Calculated properties

Formula & Symmetry & System & Functional & Remark & Result \\
\hline
K$_2$BaSrI$_6$ & #12 & - & PBEsol & - & hole mass (harmonic mean over directions) 1.116 m_e; shear modulus (Hill average) 5.05 GPa; Young's modulus (Hill average) 13.45 GPa; highest zone-centre vibration of the computed cell 132.7 cm⁻¹; energy of mixing from KSrI3 and KBaI3 in the Cmcm structure 0.350 meV/atom; Poisson's ratio (Hill average) 0.332 \\
Ag$_2$GeO$_3$ (silver metagermanate) & #9 & - & r²SCAN & doubtful & hole mass (harmonic mean over directions) 3.110 m_e \\
RbAgSc$_2$S$_4$ & #187 & - & HLE17 & doubtful & hole mass (harmonic mean over directions) 0.723 m_e \\
Pb2Cd2S3Se & R-3m & - & LAK & - & hole mass (harmonic mean over directions) 0.562 m_e \\
YInCu$_2$O$_4$ & #166 & superlattice with a 1 + 1 repeat & LDA+U & - & hole mass (harmonic mean over directions) 3.294 m_e \\
Ca$_2$ScTaO$_6$ & #87 & - & PBEsol & doubtful & hole mass (harmonic mean over directions) 0.784 m_e \\
MgZn$_4$Te$_4$S & #82 & - & r²SCAN & - & hole mass (harmonic mean over directions) 0.330 m_e \\
Zn2GaPN4 & I-4 & - & r²SCAN+rVV10 & - & hole mass (harmonic mean over directions) 0.996 m_e \\
MgCd2ZnSSe3 & Pm & - & r²SCAN+SOC & - & hole mass (harmonic mean over directions) 0.337 m_e \\
HfSnS$_4$ & #15 & - & LDA & - & hole mass (harmonic mean over directions) 0.824 m_e \\
Ba$_2$TiPbO$_6$ & #225 & - & LDA & doubtful & hole mass (harmonic mean over directions) 1.190 m_e \\
Ag$_4$TeS$_7$ & #1 & - & OFR2 & doubtful & hole mass (harmonic mean over directions) 0.770 m_e \\